According to r2SCAN, Ti4Fe3CoSb4 (P-43m) has a shear modulus μ of 66 GPa and an elastic modulus (E) of 166 GPa.
According to r2SCAN, MgB2N2 (R-3m) has a shear modulus μ of 238 GPa and an elastic modulus (E) of 547 GPa.